compound; theory; remark; distance to the nearest Mg atom (at the step's foot) [Å]; magnitude of its Hirshfeld spin moment (at the step's foot) [μB]
single ruthenium adatom at the B-type step edge, with its triangular microfacet, on magnesium (0001); r²SCAN+rVV10; "the adatom is metastable, as it's lower once it enters or rearranges the surface; functionals disagree on its spin"; 2.51; 1.03